compound, space group, case, theory, remark, result
gaseous SiF3(NEtMe), -, name: (ethylmethylamino)trifluorosilane, ωB97M-V without VV10//ωB97X-D3(BJ), not checked against measurements, average static electronic dipole polarizability 10.0 Å3
WSi2, I4/mmm, Al at the Si position (Al_Si), LAK + defect scattering theory, "not checked against measurements; only the initial slope, as a whole at.% may add far less; may not be converged with the cell's size", "Δρ_0,avg/c in the dilute limit 8.50 μΩ cm per at.%"
amorphous Ta2O5 surface bearing 4.7 OH groups per nm², -, "reaction O-H* + MoO2Br2 → O-MoO2Br* + HBr, 1.27 nm² supercell, gas pressure 10 Pa", transition-state theory on HSE06-D3(BJ)//r2SCAN+rVV10, r2SCAN+rVV10 missed its lab check on sticking probabilities; a lower path may exist; one patch of a glass that a learned potential made; the product isn't quite the equation's; the slab has a lower form; with estimated vibrations, log10 of the reverse rate constant in s⁻¹ at 250 °C 10.7
gaseous WCl4(NH2), -, name: amidotetrachlorotungsten, ωB97M-V without VV10//ωB97X-D3(BJ), -, total dipole moment 2.30 D